Simulation summary

| crystal | space group | method | density of states within about 0.2 eV of the Fermi level [states/eV per atom] |
|---|---|---|---|
| Ti5Mo | P6/mmm | MS0 | 1.040 |